Calculated properties

When Tl2ZrTe3 (space group P21/m) is calculated with r2SCAN+rVV10, the occupied Te 5s band centre relative to the VBM is -11.34 eV, the Te 5p orbital occupancy per atom is 4.4 and the occupied Te 5p band centre relative to the VBM is -2.76 eV.
When AgAl2Te3Br (space group #8) is calculated with r2SCAN+rVV10, the occupied Te 5p band centre relative to the VBM is -2.85 eV, the Br 4p orbital occupancy per atom is 5.4 and the occupied Br 4p band centre relative to the VBM is -3.77 eV.
We ran r2SCAN+rVV10 on RbKSiS3 (space group C2/m) and found that its occupied S 3p band centre relative to the VBM is -1.68 eV.
We ran r²SCAN on CuIn2PS2 (space group I-4m2) and found that its occupied P 3p band centre relative to the VBM is -3.40 eV, its S 3p orbital occupancy per atom is 4.7 and its occupied S 3p band centre relative to the VBM is -3.96 eV.
We ran r2SCAN+rVV10 on Tl3CrSe3 (space group #11) and found that its occupied Se 4p band centre relative to the VBM is -2.85 eV.
We ran r2SCAN+rVV10 on CsAuPuTe3 (space group P21/m) and found that its occupied Pu 5f band centre relative to the VBM is -1.31 eV, its Te 5s orbital occupancy per atom is 1.7, its occupied Te 5s band centre relative to the VBM is -10.67 eV, its Te 5p orbital occupancy per atom is 4.4 and its occupied Te 5p band centre relative to the VBM is -2.01 eV.
We ran r2SCAN+rVV10 on Na3La2ScTe6 (space group C2/m) and found that its occupied Te 5s band centre relative to the VBM is -9.98 eV, its Te 5p orbital occupancy per atom is 4.8 and its occupied Te 5p band centre relative to the VBM is -1.57 eV.
When Ag2SiTe2Se (space group #36) is calculated with r2SCAN+rVV10, the occupied Te 5p band centre relative to the VBM is -2.74 eV, the Se 4p orbital occupancy per atom is 4.5 and the occupied Se 4p band centre relative to the VBM is -4.11 eV.
We ran r2SCAN+rVV10 on Rb2Tl2PbCl6 (space group #12) and found that its occupied Pb 6s band centre relative to the VBM is -6.03 eV, its Pb 6p orbital occupancy per atom is 1.3, its Cl 3p orbital occupancy per atom is 5.6 and its occupied Cl 3p band centre relative to the VBM is -1.79 eV.
We ran r2SCAN+rVV10 on Ba2SiTe2Se2 (space group #11) and found that its occupied Te 5p band centre relative to the VBM is -1.59 eV, its Se 4p orbital occupancy per atom is 4.9 and its occupied Se 4p band centre relative to the VBM is -2.25 eV.
We ran r²SCAN on CsFeScS3 (space group #63) and found that its occupied S 3p band centre relative to the VBM is -3.63 eV.
We ran r2SCAN+rVV10 on rhombohedral Sb2Te3 (space group R-3m) and found that its occupied Te 5p band centre relative to the VBM is -2.92 eV.
When UTiBr6 (space group #12) is calculated with r2SCAN+U+rVV10, the occupied Br 4p band centre relative to the VBM is -3.23 eV.
When RbBiZn2Br8 (space group #148) is calculated with r2SCAN+rVV10, the occupied Zn 3d band centre relative to the VBM is -5.84 eV, the Br 4p orbital occupancy per atom is 5.5 and the occupied Br 4p band centre relative to the VBM is -1.78 eV.
We ran r2SCAN+rVV10 on La6CrGe2Se14 (space group #1) and found that its occupied Ge 4s band centre relative to the VBM is -10.61 eV, its Ge 4p orbital occupancy per atom is 2.2, its Se 4p orbital occupancy per atom is 4.5 and its occupied Se 4p band centre relative to the VBM is -3.22 eV.
We ran r2SCAN+rVV10 on RbBiIn2I6 (space group #146) and found that its occupied In 5s band centre relative to the VBM is -3.31 eV, its In 5p orbital occupancy per atom is 1.1, its I 5p orbital occupancy per atom is 5.3 and its occupied I 5p band centre relative to the VBM is -2.65 eV.
We ran r2SCAN+rVV10 on Na2AgPaCl8 (space group P2/m) and found that its occupied Cl 3p band centre relative to the VBM is -3.08 eV.
We ran r2SCAN+rVV10 on AgHg2BSe4 (space group #82) and found that its occupied Se 4p band centre relative to the VBM is -3.11 eV.
We ran r2SCAN+rVV10 on K2SiSeS2 (space group #12) and found that its occupied S 3p band centre relative to the VBM is -2.23 eV.
When RbPbIBr2 (space group #127) is calculated with r2SCAN+rVV10, the occupied I 5p band centre relative to the VBM is -2.05 eV, the Br 4p orbital occupancy per atom is 5.5 and the occupied Br 4p band centre relative to the VBM is -2.27 eV.
When Bi3Se4Br (space group C2/m) is calculated with r2SCAN+rVV10, the occupied Br 4p band centre relative to the VBM is -2.27 eV.
We ran r2SCAN+rVV10 on Ba3Sb2Se7 (space group #15) and found that its occupied Se 4p band centre relative to the VBM is -1.71 eV.
We ran r2SCAN+rVV10 on Ba2NpSe2S2 (space group #139) and found that its occupied Se 4p band centre relative to the VBM is -1.47 eV, its S 3p orbital occupancy per atom is 4.7 and its occupied S 3p band centre relative to the VBM is -2.70 eV.
We ran r2SCAN+rVV10 on PbTe (space group #194) and found that its occupied Te 5p band centre relative to the VBM is -2.09 eV.
When LiIn2CrBr6 (space group #14) is calculated with r2SCAN+U+rVV10, the occupied Br 4p band centre relative to the VBM is -2.68 eV.
When Rb2Mg3GeAs4 (space group C222) is calculated with r2SCAN+rVV10, the occupied As 4s band centre relative to the VBM is -9.87 eV, the As 4p orbital occupancy per atom is 4.4 and the occupied As 4p band centre relative to the VBM is -1.78 eV.
When K2In2SnSe6 (space group #12) is calculated with r2SCAN+rVV10, the occupied Sn 5s band centre relative to the VBM is -7.22 eV, the Sn 5p orbital occupancy per atom is 2.0, the Se 4p orbital occupancy per atom is 4.7 and the occupied Se 4p band centre relative to the VBM is -1.72 eV.
We ran r²SCAN on AgPH2Se4 (space group #1) and found that its occupied Se 4p band centre relative to the VBM is -2.70 eV.
When Zn2GeAs4 (space group #62) is calculated with r²SCAN, the occupied As 4s band centre relative to the VBM is -11.00 eV, the As 4p orbital occupancy per atom is 3.8 and the occupied As 4p band centre relative to the VBM is -3.35 eV.
When HgGa2Se3S (space group #1) is calculated with r2SCAN+rVV10, the occupied Se 4p band centre relative to the VBM is -2.23 eV, the S 3p orbital occupancy per atom is 4.7 and the occupied S 3p band centre relative to the VBM is -2.59 eV.
We ran r²SCAN on AuInGeS3 (space group #63) and found that its occupied Ge 4s band centre relative to the VBM is -7.04 eV, its Ge 4p orbital occupancy per atom is 1.9, its S 3p orbital occupancy per atom is 4.6 and its occupied S 3p band centre relative to the VBM is -3.22 eV.
When Ag3Bi3TiSe8 (space group R-3m) is calculated with r2SCAN+rVV10, the occupied Ti 3d band centre relative to the VBM is -2.85 eV, the Se 4p orbital occupancy per atom is 4.7 and the occupied Se 4p band centre relative to the VBM is -3.12 eV.